Computed values

Tb2SF4 in R-3m
functional: DFT (PBE)
D_calc: 7.12 g/cm^3
energy above the lowest-energy combination of other phases: 42 meV per atom

Sc3Hf in P-6m2
functional: DFT (PBE)
D_calc: 5.42 g/cm^3
energy above the lowest-energy combination of other phases: 4 meV per atom
atomization energy per atom: 4.69 eV per atom
electronic density of states at the Fermi level N(E_F): 1.57 per eV per atom

Tl2AgAuS2 in P-1
functional: optB86b-vdW
D_calc: 8.41 g/cm^3
energy above the lowest-energy combination of other phases: 25 meV per atom

CrGeSbO6 in P42nm, tetragonal
functional: r2SCAN+U
D_calc: 6.15 g/cm^3
energy above the lowest-energy combination of other phases: -1 meV per atom

Zn2As2O7 (zinc pyroarsenate) in C2/m, monoclinic
functional: r2SCAN+rVV10
D_calc: 5.04 g/cm^3
energy above the lowest-energy combination of other phases: 17 meV per atom
atomization energy per atom: 4.19 eV per atom

Ta3BeN in Cmcm, orthorhombic
functional: r2SCAN meta-GGA
D_calc: 14.31 g/cm^3
energy above the lowest-energy combination of other phases: -63 meV per atom
atomization energy per atom: 7.26 eV per atom
electronic density of states at the Fermi level N(E_F): 0.22 per eV per atom

cubic double perovskite Sr2MgTeO6
functional: r2SCAN meta-GGA
D_calc: 5.65 g/cm^3
energy above the lowest-energy combination of other phases: -59 meV per atom
atomization energy per atom: 5.01 eV per atom

IrF3 in R-3c
functional: r2SCAN+rVV10
D_calc: 8.77 g/cm^3
energy above the lowest-energy combination of other phases: -54 meV per atom
atomization energy per atom: 4.07 eV per atom

ZnF2 (zinc fluoride) in I-42d, tetragonal
functional: r2SCAN meta-GGA
D_calc: 2.44 g/cm^3
atomization energy per atom: 3.47 eV per atom
experimental value: ZnF2 (P42/mnm): density 4.95 g/cm³ (298 K), cohesive energy 3.63 eV per atom (heats of formation)

Mg2Pb (magnesium plumbide) in Fm-3m, cubic
functional: DFT (PBE)
D_calc: 5.12 g/cm^3
energy above the lowest-energy combination of other phases: -1 meV per atom
atomization energy per atom: 2.04 eV per atom
electronic density of states at the Fermi level N(E_F): 0.10 per eV per atom
experimental value: density 5.1 g/cm³ (antifluorite)

Lu3SnN in Pm-3m, cubic
functional: r2SCAN meta-GGA
D_calc: 10.92 g/cm^3
atomization energy per atom: 5.33 eV per atom
electronic density of states at the Fermi level N(E_F): 0.56 per eV per atom

spinel magnesium indium oxide
functional: r2SCAN meta-GGA
D_calc: 5.90 g/cm^3
energy above the lowest-energy combination of other phases: 39 meV per atom
atomization energy per atom: 4.69 eV per atom

LiHgAs in P63mc, hexagonal
functional: r2SCAN meta-GGA
D_calc: 7.55 g/cm^3
atomization energy per atom: 1.98 eV per atom

LiScPb in P63/mmc, hexagonal
functional: r2SCAN meta-GGA
D_calc: 6.88 g/cm^3
atomization energy per atom: 3.35 eV per atom
electronic density of states at the Fermi level N(E_F): 0.282 per eV per atom

Cs2KBP2 in R-3m, rhombohedral
functional: r2SCAN+rVV10
D_calc: 3.24 g/cm^3
energy above the lowest-energy combination of other phases: 44 meV per atom
atomization energy per atom: 3.18 eV per atom

Mn9O8F2 in C2, monoclinic
functional: r2SCAN+U
D_calc: 4.45 g/cm^3
energy above the lowest-energy combination of other phases: 31 meV per atom

Hg5Al2Br8 in P-1
functional: r2SCAN+D4
D_calc: 5.76 g/cm^3

HoO(OH) (holmium oxyhydroxide) in R3m, rhombohedral
functional: r2SCAN meta-GGA
D_calc: 6.54 g/cm^3
energy above the lowest-energy combination of other phases: 90 meV per atom

NaPdH3 in Pm-3m, cubic
functional: r2SCAN meta-GGA
D_calc: 4.80 g/cm^3
energy above the lowest-energy combination of other phases: -60 meV per atom
atomization energy per atom: 2.74 eV per atom
electronic density of states at the Fermi level N(E_F): 0.12 per eV per atom

VCl2 (vanadium(II) chloride) in Pmma, orthorhombic
functional: r2SCAN+U
D_calc: 2.99 g/cm^3
energy above the lowest-energy combination of other phases: 154 meV per atom
experimental value: VCl2 (P-3m1): density 3.09 g/cm³ (293 K)

LiScCl3 in C2/c, monoclinic
functional: r2SCAN meta-GGA
D_calc: 2.49 g/cm^3
atomization energy per atom: 4.02 eV per atom

IrOF4 in C2/c, monoclinic
functional: r2SCAN+rVV10
D_calc: 6.28 g/cm^3
energy above the lowest-energy combination of other phases: 34 meV per atom
atomization energy per atom: 3.75 eV per atom

K2CoPdF6 in R-3, rhombohedral
functional: r2SCAN+U
D_calc: 4.13 g/cm^3
energy above the lowest-energy combination of other phases: 6 meV per atom

YMn2O5(OH) in Cm, monoclinic
functional: r2SCAN+rVV10
D_calc: 4.85 g/cm^3
energy above the lowest-energy combination of other phases: 9 meV per atom
atomization energy per atom: 5.50 eV per atom